Formula  Space group  System  Theory  Result
hexagonal Y$_3$PdZn$_3$Si$_2$  P$\bar{6}$2m  -  HSE06  density of states within about 0.2 eV of the Fermi level 0.301 states/eV per atom
cubic Ti$_3$In  Fm$\bar{3}$m  -  PBEsol  density of states within about 0.2 eV of the Fermi level 1.364 states/eV per atom; mean Fermi velocity 1.896 10⁵ m/s; spin polarisation near the Fermi level -6.28 %; largest spin moment on one atom 0.975 μB
Hf4SbAs2P  P-6m2  (11-20) surface, 9.4 Å film  PBEsol  density of states within about 0.2 eV of the Fermi level 0.545 states/eV per atom
(11$\bar{2}$0) trigonal Ir$_2$CoAl surface  P3m1  5.4 Å thick film  PBEsol  density of states within about 0.2 eV of the Fermi level 1.257 states/eV per atom; spin polarisation near the Fermi level -22.30 %; largest spin moment on one atom 1.468 μB